Simulation summary

According to r²SCAN, Cu2SiO3 (No. 59) has a formation energy of -1.5 eV/atom.

According to r²SCAN, Sn3As4 (R-3) has a formation energy of 0.0 eV/atom.

At the PBEsol level, Rh5Si3 (No. 55) shows an average volume per atom of 13 Å³ per atom.

According to PBEsol, SrCu2Al (No. 194) has a formation energy of -0.2 eV/atom.

At the HSE06 level, Hg3SeS2 (C2) shows a theoretical electronic band gap of 2.1 eV.

At the r²SCAN level, Tc7Ni (P-3m1) shows a crystal density of 11.23 g/cm3, a signed distance to the hull of all other phases (positive above) of 39 meV/atom and a D(E_F) of 0.78 per eV per atom.

At the r²SCAN level, MgAl10O16 (R3m) shows an aa component of the lattice thermal conductivity tensor at 300 K (BTE with r2SCAN force constants) of 26.04 W/mK, a lattice thermal cond. κ_latt ∥ b (T = 300 K, r2SCAN, Boltzmann eq.) of 26.04 W/mK, a c-axis lattice thermal conductivity at 300 K from the Boltzmann transport equation with r2SCAN of 25.18 W/mK, a κ-weighted median phonon MFP (r2SCAN, BTE, 300 K) of 99.9 nm, an isotopically pure average lattice thermal conductivity at 300 K (r2SCAN, BTE) of 25.82 W/mK and a τ_4ph⁻¹/τ_tot⁻¹ for heat-carrying modes (r2SCAN-BTE, T = 300 K) of 2.2 %.

According to r2SCAN+rVV10, TlBi (No. 123) has a crystal density of 11.10 g/cm3, a signed distance to the hull of all other phases (positive above) of 31 meV/atom, a cohesive energy of the solid of 2.44 eV/atom and a D(E_F) of 0.51 per eV per atom.

At the r2SCAN+U level, the (11-20) facet of LuCu6Ta7O22 (No. 148) shows a surface energy per unit area of 1.1 J/m².

At the HSE06 level, Li5Ni4GaTi2O12 (No. 5) shows a theoretical smallest direct gap of 4.23 eV.

According to r²SCAN, NaScTi2O6 (R-3) has a magnetic moment of 0.0 μB per atom.

According to HSE06, Ce2AuP2O (No. 2) has a theoretical smallest direct gap of 0.63 eV.

At the r²SCAN level, PdGaO2 (No. 166) shows a ΔR between polarizations at 555 nm of 4 points.

According to r2SCAN+rVV10, hexagonal Sb2Te (P-3m1) has a shear modulus of 23 GPa and a modulus of elasticity in tension of 58 GPa.

At the r²SCAN level, Ba2LaHg2Zn (No. 123) shows a formation energy of -0.4 eV/atom.

At the r²SCAN level, the (111) facet of CaPd3O4 (No. 223) shows a surface energy per unit area of 1.6 J/m².

At the the Boltzmann equation for a metal (on r2SCAN's electron-phonon coupling, with PBEsol's spin-orbit correction) level, Sc3BiSb2 (No. 71) (spin-orbit: if heavy) shows a ρ_ph(300 K) of 21.23 μΩ-cm, a phonon-limited resistivity at 300 K along the most conductive direction (r2SCAN, with any spin-orbit correction) of 20.92 μΩ-cm, a maximum-to-minimum directional resistivity ratio from r2SCAN with any spin-orbit coupling correction of 1.04, an electronic mean free path ℓ at T = 300 K from r²SCAN, with any spin–orbit coupling correction included of 24.4 nm, an electron Drude lifetime τ_D at T = 300 K from r2SCAN, with spin–orbit correction if any of 38.2 fs and a ρ(300 K) for 8 nm × 8 nm wire (r2SCAN, SOC-corrected where applicable) of 68.3 μΩ-cm.

At the r2SCAN+rVV10, from the optical spectrum level, Ta3N2 (No. 194) shows an intraband plasma frequency of 3.68 eV.

According to r2SCANh, ZnTiMoO6 (No. 113) has a magnetic moment of 0.0 μB per atom.

At the r²SCAN level, HfNiSi (P-62m) (remark: without scattering by electrons; metallic, and in good metals electrons carry most of the heat; the lattice part leaves out scattering by electrons, so may be too high) shows an aa component of the lattice thermal conductivity tensor at 300 K (BTE with r2SCAN force constants) of 5.73 W/mK, a lattice thermal cond. κ_latt ∥ b (T = 300 K, r2SCAN, Boltzmann eq.) of 5.73 W/mK, a c-axis lattice thermal conductivity at 300 K from the Boltzmann transport equation with r2SCAN of 12.58 W/mK, an isotopically pure average lattice thermal conductivity at 300 K (r2SCAN, BTE) of 8.23 W/mK and a r2SCAN Boltzmann-transport lattice thermal conductivity κ_l along the best-conducting direction at 300 K of 12.58 W/mK.

At the r2SCAN+rVV10 level, ZnTaWN3 (No. 186) shows an average volume per atom of 10 Å³ per atom.

According to DD-r2SCANH with spin-orbit coupling, SrMo2O7 (C2/c) has a bandgap difference (lowest direct − fundamental, DD-r2SCANH) of 0.02 eV.

At the r²SCAN level, Mg3BeSi2O8 (R3) shows a formation energy of -3.0 eV/atom.

According to r²SCAN, LuHfHO3 (R3m) has a shear modulus of 91 GPa and a modulus of elasticity in tension of 238 GPa.

At the r2SCAN+rVV10 level, CrVO2(OH)2 (Pm) shows a maximum on-site magnetic moment of 2.37 μ_B, a J_s of 0.00 T and a magnetic energy difference ΔE = E_other − E_FM (lowest-energy other order) of -12 meV per magnetic atom.

According to r2SCAN with the coupling to phonons, RuCu7H6 (No. 225) (spin-orbit: if heavy) has a r2SCAN electronic specific heat coefficient γ, including any spin-orbit correction of 10.67 mJ/(mol K²).

At the r²SCAN level, TiW3Re2 (No. 164) shows a spectral width of the hyperbolic region of 0.00 eV, a chroma of 2, a lightness in CIE L*a*b* colour space of 78, an a* (CIE 1976 L*a*b*) of -1, a CIELAB b* of 2 and a smallest eigenvalue of the plasma frequency tensor of 5.08 eV.

According to r²SCAN, Be6SiO8 (No. 111) (temperature: 300) has a r2SCAN Boltzmann-transport lattice thermal conductivity κ_l along the best-conducting direction at 300 K of 107.70 W/mK, an isotopically pure average lattice thermal conductivity at 300 K (r2SCAN, BTE) of 104.47 W/mK, a τ_4ph⁻¹/τ_tot⁻¹ for heat-carrying modes (r2SCAN-BTE, T = 300 K) of 1.9 %, a κ-weighted median phonon MFP (r2SCAN, BTE, 300 K) of 101.9 nm, an aa component of the lattice thermal conductivity tensor at 300 K (BTE with r2SCAN force constants) of 100.74 W/mK and a lattice thermal cond. κ_latt ∥ b (T = 300 K, r2SCAN, Boltzmann eq.) of 100.74 W/mK.

According to perturbation theory (r2SCAN), Se8S (No. 5) has a high-frequency dielectric constant used as input to AMSET of 9.8.

According to r²SCAN, MoRuIrB6 (No. 40) has a B_0 of 312 GPa.

According to r²SCAN, Ti2VN3 (No. 164) has a shear modulus of 185 GPa and a modulus of elasticity in tension of 454 GPa.

At the r²SCAN level, La3Sc2Al3O12 (No. 230) (temperature: 300) shows a r2SCAN Boltzmann-transport lattice thermal conductivity κ_l along the best-conducting direction at 300 K of 7.19 W/mK, a τ_4ph⁻¹/τ_tot⁻¹ for heat-carrying modes (r2SCAN-BTE, T = 300 K) of 3.7 %, a κ-weighted median phonon MFP (r2SCAN, BTE, 300 K) of 236.4 nm, an aa component of the lattice thermal conductivity tensor at 300 K (BTE with r2SCAN force constants) of 7.19 W/mK, a lattice thermal cond. κ_latt ∥ b (T = 300 K, r2SCAN, Boltzmann eq.) of 7.19 W/mK and a c-axis lattice thermal conductivity at 300 K from the Boltzmann transport equation with r2SCAN of 7.19 W/mK.